Simulation summary

With DFT (PBEsol), we obtain for Ti2CuNi3Al2 in P-4m2 a ΔH_f of -0.57 eV/atom.
Calculations on NaAgS in Cmme with DFT-LDA yield a computed direct band gap of 2.354 eV.
Calculations on LaAu4Pd in F-43m with HISS yield a lowest optical phonon frequency at Γ (imaginary shown as negative) of 42.93 cm⁻¹.
Calculations on LiAgGa2Te4 in I-4 (+1.2% uniaxial strain along [110]) with hybrid DFT (HSE06) yield a unit-cell parameter c of 11.91 Å, a crystal density of 5.199 g cm⁻³, a mean distance to the closest neighbouring atom of 2.672 Å, a smallest first-neighbour distance of lithium of 2.756 Å, a largest Li–ligand distance in the first coordination shell of 2.766 Å and a mean lateral strain ε_lat of -0.360 %.
Calculations on TaPd2P2 in P-3m1 with M11-L yield a density of states within about 0.2 eV of the Fermi energy of 0.469 states/eV per atom.
Calculations on MgCdZn2O4 in Pmm2 with hybrid DFT (HSE06) yield a computed energy band gap of 2.23 eV.
Calculations on zinc-blende SiGe in F-43m (+4.5% shear strain between [001] and [110]) with HSE03 yield a computed direct band gap of 1.953 eV.
With TASK, we obtain for Ba2HgAsSb in P2_1/m a directional harmonic mean hole mass ⟨1/m_h*⟩⁻¹ of 0.184 m0.
With hybrid DFT (HSE06), we obtain for wurtzite magnesium telluride in P6_3mc (-1.5% (0001) biaxial strain) a lowest optical phonon frequency at Γ (imaginary shown as negative) of 39.79 cm⁻¹.
With DFT (PBEsol), we obtain for Be2Mg2SeTe3 in R3m a ΔH_f of -0.64 eV/atom.
With HSE06+D3(BJ), we obtain for AgAuCl4 (silver tetrachloroaurate) in C2/c (-2% (001) biaxial strain) a computed energy band gap of 1.91 eV.
Calculations on Ti3CoIr2Al6 in Cmmm with SevenNet-l3i5 (machine-learned potential) (remark: doubtful: it relaxed to a cell whose proportions differ from the given one's by over 8%) yield a ΔH_f of -0.58 eV/atom.
With GW (G0W0@r2SCAN), we obtain for SbSeCl in C2/m a computed energy band gap of 1.61 eV.
With WC, we obtain for RhAl (rhodium aluminide) in Cmme a computed energy band gap of 0.00 eV.
With HISS, we obtain for Nb3Al2 in P4/mbm a density of states within about 0.2 eV of the Fermi energy of 0.263 states/eV per atom, a Hill-averaged shear modulus G_H of 119.1 GPa, an E_VRH of 293.0 GPa, a C11 of 331.6 GPa, a C12 of 106.5 GPa and a C13 of 117.8 GPa.
Calculations on BeCd3S4 in P-43m (+1% (001) biaxial strain) with DFT (PBEsol) (remark: without LO-TO splitting) yield a top zone-centre optical mode of 470 cm⁻¹.